DFT results

Task: estimate the DFT (r2SCAN) result for ordered Hf1.5Ti0.5Pd [P4mm].
Answer: formation energy from the elements -0.49 eV atom⁻¹

Task: estimate the DFT (r2SCAN) result for HoNi4P2 [P4_2/mnm].
Answer: formation energy from the elements -0.88 eV atom⁻¹

Q: What does DFT (r2SCAN) give for Ag5F [Cmmm]?
A: The formation energy from the elements is -0.34 eV atom⁻¹.

Q: What does DFT (r2SCAN) give for BaCu2Si [P6_3/mmc]?
A: The formation energy from the elements is -0.29 eV atom⁻¹.

Q: What does DFT (r2SCAN) give for Al4PtSc5 [P4/mmm]?
A: The formation energy from the elements is -0.65 eV atom⁻¹.

Q: What does r2SCAN+rVV10 give for C10H7BrClNO [P-1]?
A: The formation energy from the elements is -0.09 eV atom⁻¹.

Task: estimate the r2SCAN+rVV10 result for La6SnTe5 [C2/m].
Answer: formation energy from the elements -1.73 eV atom⁻¹

Task: estimate the DFT (r2SCAN) result for AgHfInMg [P4mm].
Answer: formation energy from the elements -0.14 eV atom⁻¹

Q: What does DFT (r2SCAN) give for Cu3MoNi12 [P4/mmm]?
A: The formation energy from the elements is 0.03 eV atom⁻¹.

Task: estimate the DFT (r2SCAN) result for Nb3Rh [Fm-3m].
Answer: formation energy from the elements -0.23 eV atom⁻¹

Task: estimate the DFT (r2SCAN) result for BiHMg2 [Pnma].
Answer: formation energy from the elements -0.27 eV atom⁻¹

Q: What does DFT (r2SCAN) give for BaS8Ti4 [R-3m]?
A: The formation energy from the elements is -1.74 eV atom⁻¹.

Task: estimate the DFT (r2SCAN) result for Al3Au4Cu2 [C2/c].
Answer: formation energy from the elements -0.26 eV atom⁻¹

Q: What does DFT (r2SCAN) give for Cr2Ir3V [Cmmm]?
A: The formation energy from the elements is -0.37 eV atom⁻¹.

Task: estimate the r2SCAN+rVV10 result for Ba2Sb [I4/mmm].
Answer: formation energy from the elements -1.10 eV atom⁻¹

Task: estimate the r2SCAN+rVV10 result for Rb2Ho2PaSe6 [C2/m].
Answer: formation energy from the elements -1.93 eV atom⁻¹